First-principles data

r2SCAN+rVV10 predicts that a free-standing (101) film of 6 cation layers cut from tetragonal (P42/nmc) HfO2 (indexed on a 3.6 × 3.6 × 5.2 Å cell, bare, doped with 2 In for Hf and 1 O vacancy per 45 Å² cell, dopants in the second cation layer) (remark: this method missed its lab check; the doped film is only metastable; the doped film is only metastable with the dopants in the middle) has a segregation energy from the film's middle (negative if favorable) of -0.811 eV per In.